Computed values

[PBEsol ΔSCF on r2SCAN+rVV10 geometries] clean Ge(100)-p(2×2) with buckled dimers, B atom (in BCl2; bonded to 2 Cl, and to Ge of the surface) of reacted BCl3 (split into BCl2 (on Ge) and Cl (on Ge)), adsorption density 0.78 nm⁻² (remark: not checked against measurements; other products may be lower; less sure, as electrons probably drifted into a level that the hole pulls down): ΔBE(B 1s) vs. gas-phase BCl₃ (reference B bonded to 3 Cl) = -3.94 eV
[scalar-relativistic MP2] single gas-phase pair of neutral F and Ru atoms, collision: head-on, energy: CM frame, electronic state: lowest found (remark: not checked against measurements): classical turning point at 1 eV = 1.412 angstrom, classical turning point at 3 eV = 1.362 angstrom, classical turning point at 10 eV = 1.248 angstrom, classical turning point at 30 eV = 1.080 angstrom, classical turning point at 100 eV = 0.853 angstrom, classical turning point at 300 eV = 0.657 angstrom
[r2SCAN] amorphous InGaZnO4 of low density (5.53 g/cm³), Zn atom (bonded to 4 O; to 5 O without the defect; 2.49 Å from the defect) at an O vacancy holding two H (charge 0; as two H on metals; the missing O was bonded to 2 In and 2 Zn; nearest metals In at 2.0 Å, Zn at 2.2 Å, In at 2.3 Å, Zn at 2.5 Å and Zn at 3.5 Å) (remark: such values missed their lab check; a learned potential made the glass; the sign means little, as η is near 1): nuclear quadrupole coupling constant C_Q of ⁶⁷Zn = 15.6 MHz, quadrupolar asymmetry = 0.95
[r2SCAN+rVV10] initially bare Mo(110), after adsorbing 1.2 Br per nm², 0.84 nm² cell (remark: from a provisional projection): avg. ICOHP (Mo–Mo back bonds, intact), before modification, surface Mo binding 1 added Br = -2.27 eV, mean ICOHP of the intact Mo–Mo back bonds after modification, for surface Mo bonded to 1 added Br = -2.12 eV
[harmonic transition-state theory on RPBE//rev-vdW-DF2] the reaction SiCl3OCH(CH3)2* → CH3CH(CH3)O* + SiCl3* on Si-terminated C54-TiSi2(111) (remark: only an estimate, as no saddle converged; the reactant is unbound in this method, so this means little): lg(k_fwd/s⁻¹) at 200 °C = -9.2, lg(k_fwd/s⁻¹) at 300 °C = -5.6, lg(k_fwd/s⁻¹) at 400 °C = -3.1
[RPBE ΔSCF on r2SCAN+rVV10 geometries] bare Cu(111), N atom (bonded to H and 2 C, and to Cu of the surface) of intact adsorbed HNMe2, coverage 1.14 per nm² (remark: its lab check passed, but had no case like this): EB(N 1s) (EF = 0, calibrated to one experimental line) = 399.89 eV
[DD-RSH-CAM] rhombohedral Bi2Te3 [R-3m], interstitial Cr (remark: a lower state may be missing; this method missed its lab check on levels): ZPL (h⁺ capture at q = +1) = 0.52 eV, lattice reorganization energy λ (h⁺ capture, initial q = +1) = 0.14 eV, emission peak energy for radiative hole capture in charge state +1 = 0.38 eV, FWHM at 300 K of the luminescence from hole capture by a centre of charge +1 = 0.20 eV
[r2SCAN] W [Im3̄m, cubic], sheared along [1̄1̄1] on the (112) plane with hydrostatic pressure held at 8 GPa, remaining stresses relaxed, stress and strain referenced to the hydrostatically compressed crystal: min. W-W distance at max. stress (neighbors defined at zero strain) = 2.64 angstrom, d_max(W–W) at peak stress over the neighbour pairs of the undeformed lattice = 3.43 angstrom
[B2GP-PLYP-D3(BJ)//ωB97X-D3(BJ)] the gas-phase dissociative electron attachment e⁻ + AsO2Br → AsO2⁻ + Br (remark: not checked against measurements): 0 K thermochemical threshold energy = -1.44 eV
[rev-vdW-DF2//r2SCAN+rVV10] amorphous SiO₂ surface bearing 4.1 OH groups per nm², bis(ethylbenzene)molybdenum adsorbed on a full inhibitor layer of acetic acid (bound by AcOH + OH* → C2H3O2* + H2O; 3.4 per nm²), less one molecule per cell,, 1.45 nm² supercell (remark: not checked against measurements; a structure isn't fully relaxed; one patch of a glass that a learned potential made; the slab has a lower form): energy of molecular adsorption, with negative values meaning bound = -0.57 eV
[r2SCAN+rVV10//PBE0-D3(BJ)] gas-phase reaction cyclo[C(CH(CH3)2)CH2CH2CH(CH3)CH2CH] → cyclo[C(CH(CH3)2)CHCH2CH(CH3)CHCH] + H2 (remark: not checked against measurements): 298 K enthalpy of reaction = 116.5 kJ/mol
[ωB97X-D3(BJ)] gaseous ZrCl3(OSiMe3)⁻, doublet, anion of: trichloro(trimethylsiloxo)zirconium: largest angle subtended at Zr by Cl and O = 135 °
[r2SCAN+rVV10] HNMe2 adsorbed on Si(100)-(2×1), with one Cl on each dimer atom, coverage 0.85 per nm², intact: surface preparation energy (distortion to the adsorption geometry) = 0.00 eV, E_def(adsorbate) = 0.00 eV, interaction energy of adsorbate and substrate frozen in their adsorbed geometries = -0.27 eV, non-local van der Waals contribution to the adsorption energy = -0.16 eV
[ωB97M-V//ωB97X-D3(BJ)] the gas-phase dissociation HCOOH⁺ → HOCO⁺ + H, parent molecule: formic acid (remark: not checked against measurements): 0 K dissociation energy = 1.06 eV
[rev-vdW-DF2 with HSE06 band edges] zinc-blende InSb [F-43m], Zn on In's site, with the pure elements as reservoirs (remark: an unsure finite-size correction; not checked against measurements): defect formation energy at mid-gap = 0.24 eV, most stable charge state with the Fermi level at midgap = -1 e
[RPBE + defect scattering theory] Al₃Li [Pm3̄m, cubic], Cl at an interstitial site (Clᵢ) (remark: not checked against measurements; a host atom left its site as it relaxed): residual resistivity per atomic percent in the dilute limit = 10.5 μΩ cm per at.%
[RPBE//rev-vdW-DF2] reaction Ni(CH2CHCH2)(Cp)* + H* → Ni(Cp)* + CH3CHCH2* on Si-terminated NiSi2(111) (remark: this method puts whole depositions too far uphill): ΔE_rxn (species adsorbed separately) = -1.31 eV
[PBEsol ΔSCF on r2SCAN+rVV10 geometries] pristine monoclinic HfO₂(1̄11), O atom (in C5HF6O2; bonded to C, and to Hf of the surface; one of 2 alike) of reacted hexafluoroacetylacetone (enol) (split into C5HF6O2 (on Hf) and H (on O)), adsorption density 0.76 nm⁻² (remark: not checked against measurements; other products may be lower; less sure, as electrons probably drifted into a level that the hole pulls down): core-level O 1s binding-energy shift (relative to O bonded to C in gaseous Hhfac) = -1.52 eV
[PBE0-D3(BJ)] gaseous SnF4(PMe3): permanent electric dipole moment = 9.22 D, highest occupied molecular orbital (HOMO) energy = -8.48 eV, calculated frontier orbital energy gap = 6.95 eV, zero-point vibrational energy (ZPVE) = 321.6 kJ/mol, S°(298 K) = 489 J/(mol K), wavenumber of the strongest IR-active mode in the harmonic approximation = 604 cm⁻¹
[optB88-vdW//r2SCAN+rVV10] hydroxylated m-ZrO₂(1̄11) slab carrying 4.5 bridging OH per nm², reaction [C6H6N]* + Ru(tmm)(CO)3 → [C6H6N]Ru(tmm)(CO)2* + CO (Ru(tmm)(CO)3 = tricarbonyl(trimethylenemethane)ruthenium) at a full inhibitor layer of aniline (bound by aniline + OH* → C6H6N* + H2O; 2.3 per nm²), 1.33 nm² supercell (remark: not checked against measurements; an unconfirmed saddle): ETS relative to the separated reactants = 0.94 eV, activation energy Ea referenced to the adsorbed state = 1.93 eV
[PBEsol ΔSCF on r2SCAN+rVV10 geometries] bare alpha-Al₂O₃ (0001), surface Al atom (bonded to 3 O, and to C of the adsorbate; 0.4 Å above the adsorbate-free surface's top heavy atom) beside intact adsorbed hexafluorobutadiene, adsorption density 0.73 nm⁻² (remark: its lab check passed, but had no case like this; its calibration, in a metal, may not carry over): aluminum 2p3/2 ionisation energy referred to the adsorbate-free surface's vacuum level after calibration against a single measured line = 77.55 eV
[PBE0-D4//rev-vdW-DF2] solid W(C4H6F3O)4O (C4H6F3O has SMILES CC(C)([O-])C(F)(F)F), molecular crystal, space group C2/c, 2 formula units per primitive cell (remark: the same calculation in rev-vdW-DF2 missed its lab check on differences between like compounds; melting and decomposition are ignored; this method overstates metal-organics' vapor pressures, on average over tenfold; a very soft mode may overstate the entropy and pressure): decimal logarithm of the saturated vapour pressure in Pa at 25 °C = -0.2, decimal logarithm of the saturated vapour pressure in Pa at 100 °C = 3.3, decimal logarithm of the saturated vapour pressure in Pa at 150 °C = 5.0, decimal logarithm of the saturated vapour pressure in Pa at 200 °C = 6.3, temperature for a sublimation pressure of 1 Torr = 343 K
[ωB97M-V//ωB97X-D3(BJ)] gas-phase dissociation ZnEt(CF3)⁻ → ZnEt + CF3⁻ (remark: not checked against measurements): 0 K dissociation energy = 1.60 eV
[r2SCAN] Ti [P6₃/mmc, hexagonal], F at an interstitial site (Fᵢ), HF/H₂ atmosphere at 1 bar per gas, in the absence of compound formation (remark: not checked against measurements; beyond the dilute limit, so only a formal value): base-10 logarithm of the solid solubility of fluorine at 100 °C in atoms per matrix atom = 11.6, base-10 logarithm of the solid solubility of fluorine at 400 °C in atoms per matrix atom = 4.4, base-10 logarithm of the solid solubility of fluorine at 800 °C in atoms per matrix atom = 1.1